DFT results

formula  symmetry  system  functional  remark  result
monoclinic Mn2MgCl6  C2/m, No. 12  V_Mg^{0} center, calculated in a cell of 36 atoms  r²SCAN  not the ground state  total magnetic moment per cell 38 μB; highest spin magnetic moment among all atomic sites 4.556 μB
tetragonal GaAg3Mg4  P4/mmm, No. 123  -  r²SCAN  doubtful  density of states within about 0.4 eV of the Fermi energy 0.272 states/eV per atom